Computed values

Q: What does TPSS give for carbon diselenide (Pa-3) (remark: doubtful: it includes the strain energy of another functional's geometry)?
A: The energy relative to the Cmce structure is 844.8 meV/atom.

Q: What does BEEF-vdW give for carbon dioxide (Pbcn)?
A: The energy relative to the Cmce structure is 4.96 meV/atom.